Calculated properties

| Formula | Symmetry | Theory | Electrons per atom (filled shells, Sb 5s) | Band centre from the Fermi level (filled shells, Sb 5s) [eV] | Electrons per atom (filled shells, Sb 5p) | Band centre from the Fermi level (filled shells, Sb 5p) [eV] |
|---|---|---|---|---|---|---|
| Ti₁₂Sn₃Sb | Pmmm, orthorhombic | DFT (r2SCAN) | 1.5 | -10.72 | 3.8 | -4.12 |